Task: estimate the DFT (r2SCAN) result for the Mössbauer signal from 193Ir nuclei in Sr2Ir3AgSn4 [P-4m2].
Answer: mean isomer shift against Ir metal 0.11 mm/s

Task: estimate the DFT (r2SCAN) result for the Mössbauer signal from 193Ir nuclei in TbIr2Ge2 [P4/nmm].
Answer: mean isomer shift against Ir metal 0.17 mm/s

Task: estimate the DFT (r2SCAN) result for the Mössbauer signal from 193Ir nuclei in Ir3Cu [R-3m].
Answer: mean isomer shift against Ir metal 0.14 mm/s

Q: What does DFT (r2SCAN) give for the 193Ir Mössbauer spectrum of Y2NiIr4Ga3 [P-4m2]?
A: The mean isomer shift against Ir metal is 0.53 mm/s.

Q: What does DFT (r2SCAN) give for the 193Ir Mössbauer spectrum of Ba4TiIr3O12 [R-3m]?
A: The mean isomer shift against Ir metal is -0.93 mm/s.

Task: estimate the DFT (r2SCAN) result for the Mössbauer signal from 193Ir nuclei in MgIr6Si4 [P-6m2].
Answer: mean isomer shift against Ir metal -0.51 mm/s

Q: What does DFT (r2SCAN) give for the Mössbauer signal from 193Ir nuclei in AgIr4S8 [C2/m]?
A: The mean isomer shift against Ir metal is -0.36 mm/s.

Q: What does DFT (r2SCAN) give for the Mössbauer signal from 193Ir nuclei in MgTi3Ir4 [R-3m]?
A: The mean isomer shift against Ir metal is 1.02 mm/s.

Q: What does DFT (r2SCAN) give for the Mössbauer signal from 193Ir nuclei in Ni7Ir3 [C2/m]?
A: The mean isomer shift against Ir metal is 0.66 mm/s.

Q: What does DFT (r2SCAN) give for the Mössbauer signal from 193Ir nuclei in ordered IrGe0.5Si0.5 [P21/m]?
A: The mean isomer shift against Ir metal is -0.45 mm/s.

Task: estimate the DFT (r2SCAN) result for the Mössbauer signal from 193Ir nuclei in MnFeIr6 [P4/mmm].
Answer: mean isomer shift against Ir metal 0.41 mm/s

Q: What does DFT (r2SCAN) give for the Mössbauer signal from 193Ir nuclei in CoIr5Al6 [Cmmm]?
A: The mean isomer shift against Ir metal is -0.26 mm/s.

Task: estimate the DFT (r2SCAN) result for the Mössbauer signal from 193Ir nuclei in Ir2InB [Imm2].
Answer: mean isomer shift against Ir metal -0.68 mm/s

Q: What does DFT (r2SCAN) give for the 193Ir Mössbauer spectrum of Ca2NiIr3Sb4 [P-4m2]?
A: The mean isomer shift against Ir metal is -0.12 mm/s.

Q: What does DFT (r2SCAN) give for the Mössbauer signal from 193Ir nuclei in Mo2Ir3B5 [Imm2]?
A: The mean isomer shift against Ir metal is 0.16 mm/s.

Task: estimate the DFT (r2SCAN) result for the Mössbauer signal from 193Ir nuclei in Ca2Ir2ZnGa3 [Cm].
Answer: mean isomer shift against Ir metal 0.83 mm/s

Task: estimate the DFT (r2SCAN) result for the Mössbauer signal from 193Ir nuclei in RhIr5 [Cmmm].
Answer: mean isomer shift against Ir metal 0.17 mm/s

Q: What does DFT (r2SCAN) give for the Mössbauer signal from 193Ir nuclei in SrIr2GaSi [P4/nmm]?
A: The mean isomer shift against Ir metal is 0.64 mm/s.

Q: What does DFT (r2SCAN) give for the 193Ir Mössbauer spectrum of CrCoIr2 [Amm2]?
A: The mean isomer shift against Ir metal is 0.93 mm/s.

Q: What does DFT (r2SCAN) give for the Mössbauer signal from 193Ir nuclei in V5Ir4Pt [P4/mmm]?
A: The mean isomer shift against Ir metal is 1.37 mm/s.

Task: estimate the DFT (r2SCAN) result for the Mössbauer signal from 193Ir nuclei in V3WIr4 [Cmmm].
Answer: mean isomer shift against Ir metal 1.18 mm/s

Task: estimate the DFT (r2SCAN) result for the Mössbauer signal from 193Ir nuclei in IrSi3P2 [P1].
Answer: mean isomer shift against Ir metal 0.09 mm/s

Task: estimate the DFT (r2SCAN) result for the Mössbauer signal from 193Ir nuclei in Sr2Ir4ZnSb3 [P-4m2].
Answer: mean isomer shift against Ir metal -0.48 mm/s

Q: What does DFT (r2SCAN) give for the Mössbauer signal from 193Ir nuclei in Ca2MgIr3Si4 [P-4m2]?
A: The mean isomer shift against Ir metal is 1.11 mm/s.